TaNbSn (100) [I4mm], 5.3 Å film by HISS+SOC -> density of states N(E) averaged over approximately EF ± 0.2 eV 0.646 states/eV per atom
tetragonal zircon BiVO₄, point defect Cd_V, 1 in 6 by GGA-PBEsol -> energy of substitution 9.75 eV